{"compound": "the second intermediate in the aqueous cleavage of the Si-N bond of Si(NH2)F2-N(SiH3)2 (a cluster model of silicon nitride) by HF with H3O⁺", "system": "3 further explicit waters, etchant at 1 mol/L, its parts already together, associative path; at this point: adduct", "method": "B3LYP-D4/C-PCM", "internuclear distance of the scissile Si–N bond to the leaving group [angstrom]": 1.786, "Si-O bond length (entering group) [angstrom]": 1.965, "new bond–leaving group bond angle [degrees]": 177}
{"compound": "Ru_3 cluster on the clean m-HfO2(-111) surface", "system": "lowest form found, unreacted with the surface", "method": "rev-vdW-DF2", "remark": "the same calculation in r2SCAN+rVV10 missed its lab check; the flat form isn't level", "formation energy per metal atom (reference: bulk metal) [eV]": 3.02, "energy released per atom on forming the adsorbed cluster from free gas-phase atoms (positive if exothermic) [eV]": 4.14}
{"compound": "cleavage of the Si–O bond by aqueous HF2⁻ in the SiF3-OSi(OSiH3)3 cluster model of SiO2", "system": "3 further explicit waters, etchant at 1 mol/L, an alternative to the lowest path found, associative path", "method": "ωB97M-V/C-PCM//B3LYP-D4", "remark": "this method missed its lab check; rough, as a constrained structure stands in for a saddle", "ΔG‡(25 °C, largest rise from reactants or any earlier minimum) [kJ/mol]": 40.0}
{"compound": "pristine Ru(0001)", "system": "reaction BuSH → C4H9S* + H* (by C-H scission; BuSH = butanethiol), 1.01 nm² cell, gas at 10 Pa", "method": "transition-state theory on rev-vdW-DF2//r2SCAN+rVV10", "remark": "this method missed its lab check on sticking probabilities; with estimated vibrations", "decadic logarithm of the rate coefficient in s⁻¹ for reaction out of the adsorbed state at 250 °C": 8.3}
{"compound": "wurtzite AlN doped with 16.7% Gd on the cation sites", "system": "(0001) film at +1% biaxial strain, one quasi-random Al40Gd8N48 cell, single domain", "method": "GGA-PBEsol", "remark": "the same calculation in r2SCAN+rVV10 missed its lab check", "clamped-film piezoelectric coefficient d33,f along the film normal [pm/V]": 7.41}
{"compound": "MoF3 adsorbed on Mo(111)", "method": "detailed balance with unit sticking on rev-vdW-DF2", "remark": "this method missed its lab check on binding energies", "log10 of the rate constant for desorption in s⁻¹ at 200 °C": -46.6, "log10 of the rate constant for desorption in s⁻¹ at 300 °C": -35.3, "log10 of the rate constant for desorption in s⁻¹ at 400 °C": -27.4}
{"compound": "a C vacancy near the interface of SiO2 on 4H-SiC(11-20)", "system": "3.8 Å into the 4H-SiC from interface 2, at a site bonded to 4 Si, Fermi level at the VBM of 4H-SiC, against graphite", "method": "HSE06", "remark": "one site in one model; the carrier is trapped on other atoms nearby; not checked against measurements", "formation energy, charge state -2 [eV]": 9.64}
{"compound": "amorphous In-Ga-Zn oxide (In:Ga:Zn = 3:2:1)", "system": "In atom (bonded to 6 O; 2.71 Å from the defect) at interstitial H (charge -1; as a hydroxyl; nearest metals Zn at 2.3 Å, Ga at 2.5 Å, In at 2.7 Å, In at 2.7 Å and In at 2.7 Å)", "method": "r²SCAN", "remark": "such values missed their lab check, which had only other elements; a learned potential made the glass; it may ionize in a larger cell; metals trap two of the electrons, and in HSE06 such forms are almost never as stable as charge +1; includes a lasting rearrangement of the glass", "indium-115 quadrupolar coupling C_Q [MHz]": 121, "η (EFG)": 0.46}
{"compound": "reaction H2O* + Cl* → HCl* + OH* on Al-terminated γ-TiAl(110)", "method": "rev-vdW-DF2", "d(O–H) at the transition state for the bond being cleaved [angstrom]": 1.41, "d_TS(H-Cl), forming bond [angstrom]": 1.45, "rigid-slab imaginary frequency at the first-order saddle point, given as a positive number [1/cm]": 275, "net charge on the adsorbate at the saddle point (Bader partitioning) [e]": -0.98, "change in forward activation energy on including zero-point energy [eV]": -0.12}
{"compound": "aqueous-phase [Zn(C6H5O7)(H2O)3]−", "system": "octahedral, singlet, ligand bound by 1 alcohol OH and 2 carboxyl O, protonated at coordinated alcohol O; ligand, in any protonation state: citrate", "method": "ωB97M-V/SMD//B3LYP-D4 with 12 explicit outer waters", "total IAO charge of the explicit outer hydration shell [e]": -0.14}
{"compound": "gaseous SbOF3⁻", "system": "doublet, anion of: trifluorooxoantimony", "method": "ωB97X-D3(BJ)", "Sb-O internuclear distance [angstrom]": 1.830, "shortest Sb–F bond length (central atom to ligand) [angstrom]": 1.922, "center-to-ligand d_max(Sb–F) [angstrom]": 2.007, "minimum bond angle θ(F–Sb–F) [degrees]": 86, "maximum F-Sb-F angle [degrees]": 136, "smallest F–Sb–O bond angle [degrees]": 104}
{"compound": "GaEt3 adsorbed on β-Si3N4(0001) with 6.0 OH and 6.0 NH per nm²", "system": "coverage 0.67 per nm², intact", "method": "r2SCAN+rVV10", "remark": "not checked against measurements; the surface is metastable, as it has a lower form", "adsorption energy (negative if bound) [eV]": -0.94}
{"compound": "monoclinic ZrO2(010) between TiN(001) electrodes with 5.5 more O per nm²", "system": "O atom (bonded to 1 Ti at 1.77 Å and 1 Zr at 1.99 Å with an angle of 143°; 3.9 Å from the defect's centre; 1.8 Å into the monoclinic ZrO2(010) from the electrode's outer plane) at Al on Zr's site (3.4 Å into the monoclinic ZrO2(010) from the electrode's outer plane) in a stack", "method": "LAK ΔSCF on r2SCAN geometries", "remark": "atoms' shifts narrowly missed their lab check; one small model of the interface; includes a wider rearrangement of the stack; atoms move off their sites; the oxide's binding energies are probably too high", "XPS binding energy of O 1s with respect to the Fermi level, calibrated to a single experimental line [eV]": 529.63}
{"compound": "amorphous In-Zn oxide (In:Zn = 1:2)", "system": "O atom (neighbours Zn at 2.04 Å (which has 4 O), In at 2.06 Å (4 O), In at 2.13 Å (4 O); 1.87 Å from the defect) at an O vacancy (charge +2; the missing O was bonded to 4 In; nearest metals In at 2.1 Å, In at 2.2 Å, In at 2.4 Å, In at 2.8 Å and Zn at 3.0 Å)", "method": "r2SCAN ΔSCF", "remark": "not checked against measurements; a learned potential made the glass; includes a lasting rearrangement of the glass; without the cell's charged background, about 0.2 eV higher per unit of positive charge", "ΔBE(O 1s) relative to the O mean in the defect-free film [eV]": 0.43}
{"compound": "dried non-crystalline SiO2 featuring exposed, strained Si sites and free OH groups at an areal density of 1.4 nm⁻²", "system": "reaction HfCl4 → HfCl3* + Cl* at a full inhibitor layer of aniline (bound by aniline → C6H6N* + H*; 1.4 per nm²), 1.45 nm² cell, gas at 10 Pa", "method": "transition-state theory on rev-vdW-DF2//r2SCAN+rVV10", "remark": "not checked against measurements; an unconfirmed saddle; one patch of a glass that a learned potential made; the product can fall back, so it assumes a further step that takes 1 s; the slab has a lower form; with estimated vibrations", "log10 of the site-normalised net rate (s⁻¹) at 150 °C, parallel reactions not considered": -8.9, "log10 of the site-normalised net rate (s⁻¹) at 250 °C, parallel reactions not considered": -9.6, "log10 of the site-normalised net rate (s⁻¹) at 350 °C, parallel reactions not considered": -10.1}
{"compound": "an interstitial O2 molecule in amorphous Ga2O3", "system": "Fermi level at the conduction band minimum, against O2 gas", "method": "HSE06", "remark": "a learned potential made the glass; not checked against measurements, and a related check on crystals missed; without dispersion", "standard deviation among sites neighboring voids of the formation energy of the defect with charge 0 [eV]": 0.52, "standard deviation among sites neighboring voids of the formation energy of the defect with charge -1 [eV]": 0.55, "standard deviation among sites neighboring voids of the formation energy of the defect with charge -2 [eV]": 0.37}